DFT results

Al1 Ga3 O8 Rb4 in No. 115 / SevenNet-0+D3(BJ) (machine-learned potential) (remark: doubtful: the cell and its end members may not have kept one structure) / energy of mixing from RbAlO2 and RbGaO2 in the Fd-3m structure: -2.963 meV/atom